First-principles data

[r²SCAN] LiHgZn₂F₈ in Cmmm: Hg spin moment magnitude (with SOC) = 0.28 μ_B
[r²SCAN] V₆PtSn in Pm-3: V spin moment magnitude (with SOC) = 0.87 μ_B